Simulation summary

gaseous IrCp(NCMe)⁺, doublet, rearranged, cation of: (acetonitrile)(cyclopentadienyl)iridium by ωB97X-D3(BJ) => zero-point energy 3.593 eV
F on N's site with added H near the interface of SiO2 on the polar faces of GaN, SiO₂/GaN interface 1, gallium-polar (0001) orientation of the GaN, 3.2 Å into the GaN by DFT-HSE06 (remark: one site in one model; a metastable level; its depth differs with its charge; this method missed its lab check) => transition level above valence band of GaN (+2/+1) 0.20 eV
reaction Sc(Me-amd)Cp2(g) + 3 [AlCl3]2(g) + 8 H2(g) → Al3Sc(s) + Al(Me-amd)Cl2(g) + 2 AlCp(g) + 16 HCl(g), Me-amd: N,N'-dimethylacetamidinate by r2SCAN+rVV10//rev-vdW-DF2 (remark: this method missed its lab check, putting depositions too far uphill) => electronic reaction energy 23.66 eV, reaction free energy with each gas at 1 bar (200 °C) 18.42 eV, reaction free energy with each gas at 1 bar (300 °C) 17.35 eV, reaction free energy with each gas at 1 bar (400 °C) 16.31 eV
β-Si₃N₄(0001) with NH₂ at 6.0 × 10¹⁴ cm⁻² and NH at 6.0 × 10¹⁴ cm⁻², reaction N-Ta(NH2)2(NMe2)2* + NH3 → N-Ta(NH2)3(NMe2)* + HNMe2 (co-reactant's ligand exchange; following N-H* + Ta(NMe2)5 → N-Ta(NMe2)4* + HNMe2 and then N-Ta(NMe2)4* + NH3 → N-Ta(NH2)(NMe2)3* + HNMe2 and then N-Ta(NH2)(NMe2)3* + NH3 → N-Ta(NH2)2(NMe2)2* + HNMe2; the grafted Ta is bonded to one NH of the surface), 1.50 nm² supercell by HSE06-D3(BJ)//r2SCAN+rVV10 => calculated gap of the thin slab with its surface states (before the step) 4.14 eV, highest occupied level of the slab (before the step, relative to vacuum) -4.94 eV, lowest unoccupied level of the slab (before the step, relative to vacuum) -0.80 eV, calculated gap of the thin slab with its surface states (at the transition state) 4.13 eV, calculated gap of the thin slab with its surface states (after the step, with any gaseous product gone) 4.03 eV, highest occupied level of the slab (after the step, with any gaseous product gone, relative to vacuum) -4.89 eV
amorphous Ga-Zn oxide (Ga:Zn = 1:1), Zn atom (bonded to 4 O at 1.97 to 2.12 Å), defect-free, quenched sample 8 by LAK on r2SCAN geometries (remark: such values missed their lab check; a learned potential made the glass; the sign means little, as η is near 1) => quadrupole coupling C_Q of ⁶⁷Zn 19.4 MHz
β-Ga₂O₃, lithium-vacancy pair (LiGa–VO), charge -1, spin 1/2, on the O site with 3 Ga at a mean 1.91 Å and the Ga site with 6 O at a mean 2.00 Å, about C1 symmetry, nucleus: O with 4 Ga at 1.90 to 2.06 Å, 1.9 Å from the atom with the most spin by r2SCAN on HSE06 geometries (remark: this charge is never the stable one; in a test radical the isotropic part was over 25% off the all-electron value) => isotropic ¹⁷O hyperfine coupling a -40.5 MHz, axial ¹⁷O hyperfine coupling b (A∥ = a + 2b) -8.27 MHz
zinc telluride (ZnTe) (F4̄3m), vacancy on the tellurium sublattice (VTe), global-minimum configuration found for each charge state by DD-r2SCAN (remark: not checked against measurements) => transition level above valence band (+2/0) 1.16 eV, pressure coefficient of the transition level's height above the valence band (+2/0) -138 meV/GPa, pressure coefficient of the transition level's depth below the conduction band (+2/0) 243 meV/GPa
gas-phase protolysis Mo((CH3)3CN)2Cl2 + N2H4 → Mo((CH3)3CN)2(NH2NH)Cl + HCl by ωB97X-D3(BJ) => reaction entropy at 298 K and 1 bar -30.3 J/(mol K), zero-point contribution to the reaction enthalpy -10.6 kJ/mol